DFT results

Calculations on the gas-phase dissociation AlMe2(OH2)⁻ (in loosely held pieces) → AlMe(OH2) + CH3⁻ with ωB97M-V//ωB97X-D3(BJ) (remark: not checked against measurements) yield an energy change on dissociation at 0 K of 2.80 eV.

With ωB97M-V//ωB97X-D3(BJ), we obtain for the gas-phase dissociation MoO2Cl(NEtMe)⁻ → MoO2(NEtMe) + Cl⁻ (remark: not checked against measurements) an energy change on dissociation at 0 K of 2.45 eV.

Calculations on the gas-phase fragmentation pathway [RuO]⁻ → [O]⁻ + Ru with ωB97M-V//ωB97X-D3(BJ) (remark: not checked against measurements; an atom's spin-orbit lowering may be too small) yield an energy change on dissociation at 0 K of 4.50 eV.

With ωB97M-V//ωB97X-D3(BJ), we obtain for the gas-phase dissociation Ge(O)H⁻ → GeH⁻ + O (remark: not checked against measurements) an energy change on dissociation at 0 K of 5.56 eV.

With ωB97M-V//ωB97X-D3(BJ), we obtain for the gas-phase dissociation BCl2(NEt2)⁺ → BCl(NEt2) + Cl⁺ (remark: not checked against measurements) an energy change on dissociation at 0 K of 9.37 eV.

With ωB97M-V//ωB97X-D3(BJ), we obtain for the gas-phase dissociation GeH(NMe2)2⁺ → Ge(NMe2)2 + H⁺ (remark: not checked against measurements) an energy change on dissociation at 0 K of 8.87 eV.

Calculations on the gas-phase dissociation MnOF⁺ → MnO + F⁺ with ωB97M-V//ωB97X-D3(BJ) (remark: not checked against measurements; spin-contaminated) yield an energy change on dissociation at 0 K of 11.98 eV.

With ωB97M-V//ωB97X-D3(BJ), we obtain for the gas-phase dissociation GeCl3(OAc)⁻ → GeCl3⁻ + OAc (remark: not checked against measurements) an energy change on dissociation at 0 K of 1.77 eV.

With ωB97M-V//ωB97X-D3(BJ), we obtain for gas-phase bond cleavage in CoF(CO)3⁻ yielding Co(CO)3 + F⁻ (remark: not checked against measurements) an energy change on dissociation at 0 K of 2.38 eV.

Calculations on the gas-phase dissociation CH2Br2⁻ (in loosely held pieces) → CHBr2 + H⁻ with ωB97M-V//ωB97X-D3(BJ) (remark: not checked against measurements) yield an energy change on dissociation at 0 K of 4.23 eV.

Calculations on the gas-phase dissociation Mg(OH)(OiPr)⁺ → Mg(OH) + OiPr⁺ (rearranged) with ωB97M-V//ωB97X-D3(BJ) (remark: not checked against measurements) yield an energy change on dissociation at 0 K of 0.80 eV.

With ωB97M-V//ωB97X-D3(BJ), we obtain for the gas-phase dissociation Ir(acac)(CO)2⁻ → Ir(CO)2⁻ + acac (acac: acetylacetonato) (remark: not checked against measurements) an energy change on dissociation at 0 K of 3.18 eV.

Calculations on the gas-phase dissociation PEt2⁺ → PEt + C2H5⁺ with ωB97M-V//ωB97X-D3(BJ) (remark: not checked against measurements) yield an energy change on dissociation at 0 K of 3.56 eV.

With ωB97M-V//ωB97X-D3(BJ), we obtain for the gas-phase reaction Mg(O2CH)2⁻ → Mg(O2CH)⁻ + O2CH (remark: not checked against measurements; the ion is at best metastable) an energy change on dissociation at 0 K of 4.55 eV.

Calculations on GeFCl⁻ formation by gas-phase elimination of atomic H from GeHFCl⁻ with ωB97M-V//ωB97X-D3(BJ) (remark: not checked against measurements) yield an energy change on dissociation at 0 K of 2.88 eV.

Calculations on removal of one neutral iodine atom from WO2I⁺ in vacuum to leave WO2⁺ with ωB97M-V//ωB97X-D3(BJ) (remark: not checked against measurements) yield an energy change on dissociation at 0 K of 2.94 eV.

With ωB97M-V//ωB97X-D3(BJ), we obtain for gas-phase bond cleavage in LaCl3(PH3)⁻ yielding LaCl2(PH3) + Cl⁻ (remark: not checked against measurements) an energy change on dissociation at 0 K of 2.90 eV.

With ωB97M-V//ωB97X-D3(BJ), we obtain for the gas-phase dissociation GaMe(CF3)⁻ → Ga(CF3)⁻ + CH3 (remark: not checked against measurements) an energy change on dissociation at 0 K of 2.60 eV.

Calculations on the gas-phase dissociation TaO(OMe)2⁻ → TaO(OMe) + OCH3⁻ with ωB97M-V//ωB97X-D3(BJ) (remark: not checked against measurements; spin-contaminated) yield an energy change on dissociation at 0 K of 4.51 eV.

With ωB97M-V//ωB97X-D3(BJ), we obtain for removal of one neutral chlorine atom from YCl2(NCO)⁺ in vacuum to leave YCl(NCO)⁺ (remark: not checked against measurements) an energy change on dissociation at 0 K of 1.44 eV.

Calculations on the gas-phase dissociation MgH(NEtMe)⁺ → MgH⁺ + NEtMe with ωB97M-V//ωB97X-D3(BJ) (remark: not checked against measurements) yield an energy change on dissociation at 0 K of 2.70 eV.

With ωB97M-V//ωB97X-D3(BJ), we obtain for the gas-phase dissociation GaMe2⁻ → GaMe + CH3⁻ (remark: not checked against measurements) an energy change on dissociation at 0 K of 2.29 eV.

Calculations on rearranged CaI2⁺ → CaI + I⁺ (gas phase) with ωB97M-V//ωB97X-D3(BJ) (remark: not checked against measurements) yield an energy change on dissociation at 0 K of 5.46 eV.

With ωB97M-V//ωB97X-D3(BJ), we obtain for the gas-phase dissociation Nb(NMe2)⁻ → Nb + NMe2⁻ (remark: not checked against measurements) an energy change on dissociation at 0 K of 3.47 eV.

Calculations on the gas-phase reaction ScH2(NH2)⁻ → ScH2⁻ + NH2 with ωB97M-V//ωB97X-D3(BJ) (remark: not checked against measurements; spin-contaminated) yield an energy change on dissociation at 0 K of 4.16 eV.

Calculations on the gas-phase dissociation AlMe(OMe)⁻ → Al(OMe) + CH3⁻ with ωB97M-V//ωB97X-D3(BJ) (remark: not checked against measurements) yield an energy change on dissociation at 0 K of 2.34 eV.

Calculations on the gas-phase dissociation SnH3(NEt2)⁻ → SnH3 + NEt2⁻ with ωB97M-V//ωB97X-D3(BJ) (remark: not checked against measurements; the ion is at best metastable) yield an energy change on dissociation at 0 K of 1.61 eV.

Calculations on MoH4⁻ formation by gas-phase elimination of atomic H from MoH5⁻ with ωB97M-V//ωB97X-D3(BJ) (remark: not checked against measurements) yield an energy change on dissociation at 0 K of 2.40 eV.

Calculations on the gas-phase dissociation SiMe(OEt)⁺ → SiMe + OEt⁺ (rearranged) with ωB97M-V//ωB97X-D3(BJ) (remark: not checked against measurements) yield an energy change on dissociation at 0 K of 3.16 eV.

With ωB97M-V//ωB97X-D3(BJ), we obtain for the gas-phase dissociation Sb(vinyl)2⁻ → Sb(vinyl) + C2H3⁻ (remark: not checked against measurements) an energy change on dissociation at 0 K of 3.31 eV.

With ωB97M-V//ωB97X-D3(BJ), we obtain for the gas-phase dissociation InMe2(nBu)⁻ → InMe(nBu) + CH3⁻ (remark: not checked against measurements) an energy change on dissociation at 0 K of 2.95 eV.

Calculations on the gas-phase dissociation AlMe2(NMe3)⁺ → AlMe2⁺ + NMe3 with ωB97M-V//ωB97X-D3(BJ) (remark: not checked against measurements) yield an energy change on dissociation at 0 K of 2.48 eV.